Calculated properties

Within HSE06, cubic cesium strontium chloride (Pm-3m) is found to have a volume of 37 Å³/atom. Within PBE, Np₂AsPo (R-3m) is found to have a volume of 29 Å³/atom. Within r2SCAN+rVV10, LiVO3 (C2/m) is found to have a volume of 13 Å³/atom. Mn₃Fe₃GeAs₂ (P-62m) was studied in r2SCAN, where its volume equals 14 Å³/atom. Within r2SCAN, MgZr₂In₅ (I4/mmm) is found to have a volume of 22 Å³/atom. Within r2SCAN+U, CaFe11O16 (Pm) is found to have a volume of 11 Å³/atom. BaSi₅PN₉ (Cm) was studied in r2SCAN, where its volume equals 12 Å³/atom. Within PBE, La2Os2Ir3B4 (Fmmm) is found to have a volume of 15 Å³/atom. Within r2SCAN, LuMn₂S₄ (Fd-3m) is found to have a volume of 21 Å³/atom. Within HSEsol, Pb₂GeSe₄ (Ama2) is found to have a volume of 27 Å³/atom. Within r2SCAN, Ta₃Co₃BeP₂ (P-62m) is found to have a volume of 12 Å³/atom. Within r2SCAN, GdAg₆Zn (Fm-3m) is found to have a volume of 19 Å³/atom. Within HSE06+D3, Rb4BiBr3 (P21/m) is found to have a volume of 40 Å³/atom. Li₅Fe₄O₉ (P1) was studied in r2SCAN+U, where its volume equals 11 Å³/atom. Li₂US₂ (I4/mmm) was studied in PBE, where its volume equals 16 Å³/atom. Within r2SCAN+U, CsFeGe2O6 (P1) is found to have a volume of 17 Å³/atom. Within r2SCAN, Dy2Mg3Ge3 (P63/mmc) is found to have a volume of 22 Å³/atom. Within r2SCAN+rVV10, AgRhF₆ (P4₂/mcm) is found to have a volume of 13 Å³/atom. Within r2SCAN, calcium ferrate(IV) (R-3c) is found to have a volume of 11 Å³/atom. ordered K₀.₅Li₁.₅S (P-3m1) was studied in r2SCAN+rVV10, where its volume equals 18 Å³/atom. LaLuIr₄P₄ (P4/mmm) was studied in r2SCAN, where its volume equals 17 Å³/atom. Co₇Ge (Cmmm) was studied in r2SCAN, where its volume equals 11 Å³/atom. LuPdGa (P-62m) was studied in PBE, where its volume equals 19 Å³/atom. Mn₃SiN₄ (I-42m) was studied in r2SCAN, where its volume equals 11 Å³/atom.